{"compound": "TaRbF6", "space_group": "R-3", "method": "r2SCAN", "optical dielectric constant calculated with r2SCAN": 2.19}
{"compound": "rhombohedral AlBiO3", "method": "r2SCAN", "optical dielectric constant calculated with r2SCAN": 5.48}
{"compound": "CuPS4", "space_group": "C2/c", "method": "r2SCAN", "optical dielectric constant calculated with r2SCAN": 6.42}
{"compound": "zavaritskite (BiOF)", "space_group": "P4/nmm", "method": "r2SCAN", "optical dielectric constant calculated with r2SCAN": 4.57}
{"compound": "Bi2LuO4Br", "space_group": "P4/mmm", "method": "r2SCAN", "optical dielectric constant calculated with r2SCAN": 5.52}
{"compound": "Sn2PbF6", "space_group": "P-1", "method": "r2SCAN", "optical dielectric constant calculated with r2SCAN": 3.47}
{"compound": "M'-TaYO4", "space_group": "P2/c", "method": "r2SCAN", "optical dielectric constant calculated with r2SCAN": 4.30}
{"compound": "AlLi5S4", "space_group": "Pmmn", "method": "r2SCAN", "optical dielectric constant calculated with r2SCAN": 3.64}
{"compound": "SnAgLa3S7", "space_group": "P63", "method": "r2SCAN", "optical dielectric constant calculated with r2SCAN": 6.84}
{"compound": "NbInBa2O6", "space_group": "Fm-3m", "method": "r2SCAN", "optical dielectric constant calculated with r2SCAN": 4.53}
{"compound": "AgP2", "space_group": "P21/c", "method": "r2SCAN", "optical dielectric constant calculated with r2SCAN": 12.75}
{"compound": "Rb3VSe4", "space_group": "Pnma", "method": "r2SCAN", "optical dielectric constant calculated with r2SCAN": 4.30}
{"compound": "NaLiSi3O7", "space_group": "C2221", "method": "r2SCAN", "optical dielectric constant calculated with r2SCAN": 2.34}
{"compound": "ScCuRaSe3", "space_group": "Cmcm", "method": "r2SCAN", "optical dielectric constant calculated with r2SCAN": 7.57}
{"compound": "Sr2BN2(N3)", "space_group": "C2/m", "method": "r2SCAN", "optical dielectric constant calculated with r2SCAN": 3.18}
{"compound": "ZrSiO4", "space_group": "I41/amd", "method": "r2SCAN", "optical dielectric constant calculated with r2SCAN": 3.87, "observed": "electronic permittivity 3.84 (zircon, above 10^12 Hz)"}
{"compound": "MgLi7N3", "space_group": "R-3m", "method": "r2SCAN", "optical dielectric constant calculated with r2SCAN": 4.76}
{"compound": "PbSeO4", "space_group": "P21/c", "method": "r2SCAN", "optical dielectric constant calculated with r2SCAN": 3.71}
{"compound": "Al2Cs3F9", "space_group": "R3m", "method": "r2SCAN", "optical dielectric constant calculated with r2SCAN": 2.06}
{"compound": "PbCsI3", "space_group": "R-3", "method": "r2SCAN", "optical dielectric constant calculated with r2SCAN": 3.95}
{"compound": "ordered Cd0.5Zn0.5S", "space_group": "Pna21", "method": "r2SCAN", "optical dielectric constant calculated with r2SCAN": 5.44}
{"compound": "CaSr2F6", "space_group": "P-3m1", "method": "r2SCAN", "optical dielectric constant calculated with r2SCAN": 2.17}
{"compound": "NpBa2NaO6", "space_group": "Fm-3m", "method": "r2SCAN", "optical dielectric constant calculated with r2SCAN": 3.82}
{"compound": "tetragonal BiOBr", "method": "r2SCAN", "optical dielectric constant calculated with r2SCAN": 5.93}